DFT results

rev-vdW-DF2 run on CH3CHI adsorbed on Ru(0001) precovered with 2.0 CH2CHCHCH2 per nm², 1.02 nm² cell (remark: an adsorbed state may be short-lived) finished: shortest bond from adsorbate H to surface Ru = 2.00 Å, shortest bond from adsorbate I to surface Ru = 2.70 Å, longest C-H bond length within the adsorbate = 1.21 Å, C-C bond length within the adsorbate = 1.44 Å, C-I bond length within the adsorbate = 2.15 Å